First-principles data

ScY2AlO6 (P-6m2, #187) was studied in DFT-HSE06, where its theoretical band gap equals 4.88 eV.

Au3Ag2Sn (C2/m) (-1.5% biaxial strain in the (001) plane) was studied in DFT-r2SCAN, where its a equals 8.865 Å, its lattice constant b equals 4.874 Å, its length of lattice vector c equals 5.795 Å, its ρ equals 14.03 g/cm³, its mean nearest-neighbour (NN) spacing equals 2.837 Å and its shortest center-to-vertex distance in the Ag coordination polyhedron equals 2.833 Å.

MgZnO2 (Cm, #8) (uniaxial [100] strain of -3%, laterally clamped) was studied in DFT-PBEsol, where its mean nearest-neighbour (NN) spacing equals 1.950 Å, its shortest center-to-vertex distance in the O coordination polyhedron equals 1.944 Å and its distance from O to its farthest first-shell neighbor equals 1.982 Å.

WNb3S8 (P-6m2, #187) (biaxially strained by +2% in the (0001) plane) was studied in DFT (LDA) (remark: doubtful), where its near-Fermi-level density of states (DOS, window half-width ≈ 0.4 eV) equals 0.529 states/eV per atom.

Within PET-MAD-S 1.6 (machine-learned potential), K2Au3 (Immm, #71) (biaxially strained by +2.4% in the (001) plane) is found to have a strain energy per atom of 11.04 meV/atom and a direction-averaged in-plane stress σ_ip (positive for tension) of 2.576 GPa.

Within WC, Pb2SSe (Pmm2, #25) (remark: doubtful) is found to have a ΔE_f of -0.61 eV/atom.

Pb2HgSe3 (P-3m1, #164) was studied in PET-OMat-S (machine-learned potential), where its ΔE_f equals -0.17 eV/atom.

KScZr2O6 (Pmm2, #25) was studied in SevenNet-0 (machine-learned potential), where its lowest zone-centre optic mode frequency (negative when imaginary) equals 69.72 cm^-1.

Within DFT-PBEsol, C1b MnNiSb (remark: without LO-TO splitting) is found to have a maximum zone-center phonon frequency (no LO-TO splitting) of 238 cm^-1.

ScTaMn4 (P-6m2, #187) (biaxially strained by +2.4% in the (0001) plane) was studied in DFT-PBEsol, where its a equals 4.887 Å, its length of lattice vector c equals 7.681 Å, its ρ equals 9.318 g/cm³, its mean nearest-neighbour (NN) spacing equals 2.503 Å, its shortest center-to-vertex distance in the Sc coordination polyhedron equals 2.767 Å and its distance from Sc to its farthest first-shell neighbor equals 2.977 Å.

CaSrSn2O6 (Fm-3m, #225) was studied in DFT-PBE, where its K_0 equals 148 GPa.

SnSi2O6 (C2, #5) was studied in rigid-ion Morse (force field), where its volume per atom equals 14.8 A^3/atom.

Al2SbAs (P-4m2, #115) was studied in PET-OMat-S (machine-learned potential), where its elastic stiffness c44 equals 42.11 GPa, its Voigt-Reuss-Hill Poisson ratio ν_VRH equals 0.259, its H_V (empirical estimate) equals 4.986 GPa, its v_L (polycrystal) equals 5.109 km/s, its speed of sound (shear waves, polycrystal) equals 2.914 km/s and its Debye temperature from elastic constants equals 322.4 K.

Within DFT-PBE, ZrTiO4 (C2/m) (+2.4% uniaxial strain along [010], other dimensions held) is found to have a directional harmonic mean hole mass ⟨1/m_h*⟩⁻¹ of 2.763 m0.

TiSiO4 (Cmmm, #65) was studied in PW91, where its volume per atom equals 9.4 A^3/atom.

Au3CuNi2Sn2 (Amm2) (-1.2% uniaxial strain along [100]) was studied in DFT-PBEsol, where its distance from Sn to its farthest first-shell neighbor equals 2.915 Å and its avg. transverse strain ε_T equals 0.638 %.